Q: What does MS-B86bl give for InAlSe2 [P4/mmm] (1 + 1 superlattice)?
A: The DOS near EF (about ±0.4 eV) is 0.432 states/eV per atom.

Q: What does PBEsol+SOC give for ZrNbC [P3m1] (1 + 1 superlattice)?
A: The DOS near EF (about ±0.4 eV) is 0.811 states/eV per atom.

Task: estimate the r2SCAN result for WZr2Ge2 [P4/mbm].
Answer: DOS near EF (about ±0.4 eV) 0.323 states/eV per atom

Q: What does HSE06 give for MgLaGa4 [F-43m]?
A: The DOS near EF (about ±0.4 eV) is 0.607 states/eV per atom.